Within the filling of voids (a learned potential's choice of filling), NiGdSi (P-6m2, no. 187) (element: H) is found to have a H atoms taken up per formula unit of 1.